Within PBEsol ΔSCF on r²SCAN+rVV10 geometries, an F atom (bonded to Si of the surface) of adsorbed atomic F on amorphous SiO2 with 4.1 OH per nm² (coverage 0.69 per nm²) (remark: its lab check passed, but had no case like this; one small patch, and a learned potential made the glass; the surface is metastable, as it has a lower form; a bond of the surface opens) is found to have a F 1s binding energy (referenced to the vacuum level of the adsorbate-free surface, calibrated to one measured line) of 692.91 eV.
An F atom (in ClF2; bonded to Cl, and to Hf of the surface) of reacted ClF3 (split into ClF2 (on Hf and O) and F (on Hf)) on hydroxylated m-HfO2(001) at a bridging OH coverage of 7.6 nm⁻² (coverage 0.95 × 10¹⁴ cm⁻²) was studied in PBEsol ΔSCF on r²SCAN+rVV10 geometries (remark: its lab check passed, but had no case like this; other products may be lower), where its F 1s binding energy (referenced to the vacuum level of the adsorbate-free surface, calibrated to one measured line) equals 690.18 eV.